Crystal, Space group, Theory, 589 nm refractive index for polarization 44° off the c-axis, 589 nm refractive index along an indicatrix axis inclined at 43° to a, b-axis refractive index at 589 nm
SrFe2(SeO3)4, No. 10, r2SCAN+U shifted to the HSE06 gap, 1.94, 1.97, 2.04